Calculated properties

formula	space group	case	theory	remark	formation energy [eV]
Zr4InC2S	No. 187	point defect C_i^{0}, 32-atom simulation cell, with respect to the elemental phases	r²SCAN+SOC	-	2.44
Ge9Si5	No. 8	point defect V_Si^{0} (site 4 of 5), 42-site supercell, μ_Si at the Si-rich limit	HSE	doubtful: it includes the strain energy of another functional's geometry	3.86
PdGaO2	No. 194	point defect V_Pd^{0}, 32-atom simulation cell, with respect to the elemental phases	PET-OMAD-S (machine-learned potential)	-	1.61
Ta15Ru	Pm-3m	neutral Ta vacancy (site 3 of 4), 32-atom cell, Ru-rich	PET-OMAD-S (machine-learned potential)	-	3.13
Ca2Ni4ZnP3	P-4m2	neutral Ni vacancy (site 2 of 3), 30-atom cell, from the pure elements	OFR2	doubtful: it includes the strain energy of another functional's geometry	0.99
Hf3Fe2In	No. 123	point defect Hf_Fe^{0}, 24-atom simulation cell, with respect to the elemental phases	r²SCAN	doubtful: it includes the strain energy of another functional's geometry	2.82
NbFe2Pd9	No. 123	point defect Fe_Pd^{0} (site 2 of 4), 48-atom simulation cell, with respect to the elemental phases	r²SCAN	not the ground state; doubtful: it includes the strain energy of another functional's geometry	0.12
Hf3C2N	No. 164	point defect N_C^{0}, 54-atom simulation cell, with respect to the elemental phases	r²SCAN	-	-1.61
CaPt2B2C	No. 139	point defect Pt_B^{0}, 30-atom simulation cell, with respect to the elemental phases	r²SCAN+SOC	doubtful: it includes the strain energy of another functional's geometry	2.99
Ru3PdAl4	Pmmm	neutral Pd-on-Al antisite (next to 6 Al, 2 Pd and 6 Ru), 32-atom cell, from the pure elements	r²SCAN	-	2.59
HfTaAl4	No. 216	point defect Al_Hf^{0}, 48-atom simulation cell, with respect to the elemental phases	rSCAN	doubtful: it includes the strain energy of another functional's geometry	1.76
InAlPSb	No. 156	point defect V_In^{0}, 36-atom simulation cell, with respect to the elemental phases	vdW-DF3-opt1	doubtful: it includes the strain energy of another functional's geometry	0.64